Calculated properties

| formula | space group | theory | energy relative to the C2221 structure [meV/atom] |
|---|---|---|---|
| SiO2 | I-42d, no. 122 | PET-MAD-S 1.6 (machine-learned potential) | -3.22 |